Calculated properties

alpha-quartz silica, H_{i}–Mg_{Si}, charge -1, atom: O with 1 Si at 1.56 Å and 1 Mg at 1.84 Å, 1.8 Å from the defect
functional: r2SCAN
ground-state q_Bader(O): -1.59 e
shift in the QTAIM atomic charge of O from its value in the defect-free crystal: 0.03 e

OH-terminated m-HfO2(001) (7.6 bridging OH nm⁻²), surface O atom (bonded to 2 Hf, and to Mo of the adsorbate; 0.2 Å below the adsorbate-free surface's top heavy atom) beside the adsorbed product of the step O-H* + MoO2Cl2 → O-MoO2Cl* + HCl, θ = 0.95 nm⁻²
functional: r²SCAN on r²SCAN+rVV10 geometries
remark: the product may have lower forms
ground-state partial charge on O from Bader analysis: -1.22 e
Bader charge on core-ionised O, counting the hole's positive charge: -0.77 e

InGaZnO4 (space group P2/m), interstitial In, Ga and Zn ordered in rows, charge +3, on the In site with 6 O at 2.17 to 2.23 Å, atom: O with 2 Ga at 1.90 to 1.91 Å, 1 In at 2.05 Å and 1 Zn at 2.45 Å, 2.0 Å from the defect
functional: r2SCAN
ground-state q_Bader(O): -1.29 e
shift in the QTAIM atomic charge of O from its value in the defect-free crystal: 0.01 e

alpha-alumina (space group R-3c, No. 167), Hf_{Al}, charge +1, atom: O with 3 Al at 1.85 to 2.02 Å and 1 Hf at 1.97 Å, 2.0 Å from the defect
functional: r2SCAN
ground-state q_Bader(O): -1.54 e
shift in the QTAIM atomic charge of O from its value in the defect-free crystal: 0.13 e

monoclinic zirconia, Pt_{Zr}, charge -2, atom: O with 3 Zr at 2.04 to 2.16 Å, 3.1 Å from the defect
functional: r2SCAN
ground-state q_Bader(O): -1.30 e
shift in the QTAIM atomic charge of O from its value in the defect-free crystal: 0.06 e

c-indium oxide, Si_{In}–F_{O}, charge state +2, at the In site coordinated by 6 O at 2.13–2.23 Å
functional: r2SCAN
Bader effective charge of an individual O atom at a distance of 1.7 Å from the defect center: -1.49 e
Bader effective charge of an individual O atom at a distance of 1.8 Å from the defect center: -1.49 e
Bader effective charge of an individual O atom at a distance of 1.9 Å from the defect center: -1.47 e
Bader effective charge of an individual In atom at a distance of 2.5 Å from the defect center: 1.96 e
mean Bader charge on 2 In atoms at 2.6 Å from the defect centre: 1.96 e
Bader effective charge of an individual O atom at a distance of 3.1 Å from the defect center: -1.49 e

additional O atom in a-WN, individual cell, minimum-energy site, local environment: W at 1.99, 2.11, 2.17, 2.18 Å
functional: r2SCAN
remark: a learned potential made the glass
atoms-in-molecules (AIM) net charge on the O atom: -1.22 e
O partial volume (approx.): 9.2 Å3
largest displacement magnitude among host atoms (on W): 0.54 Å

Ru(0001), with a quarter layer of O in hcp hollows (2×2), O atom (bonded to H and C, and to Ru of the surface; donating an H bond to O) of intact adsorbed MeOH, coverage 0.99 per nm²
functional: r²SCAN on r²SCAN+rVV10 geometries
ground-state partial charge on O from Bader analysis: -1.19 e
Bader charge on core-ionised O, counting the hole's positive charge: -0.79 e
Bader electrons gained by the adsorbate upon core-hole creation (overestimates the charge transfer): 0.32